r2SCAN+rVV10 run on Zn2Ga2O5 (space group P-3m1, trigonal) (remark: doubtful) finished: mh* (harmonic average over directions) = 1.310 m_e
r2SCAN run on PbSiP2 (space group I-42d, tetragonal) finished: a-axis length = 6.689 Å, lattice parameter c = 8.096 Å, volumetric mass density = 5.450 g/cm3, average nearest-neighbour interatomic distance = 2.426 Å